DFT results

- gas-phase DEA reaction e⁻ + RuH → Ru + H⁻: B2GP-PLYP-D3(BJ)//ωB97X-D3(BJ) (remark: not checked against measurements; an atom's spin-orbit lowering may be too small) E_th (thermochemical, 0 K) 2.02 eV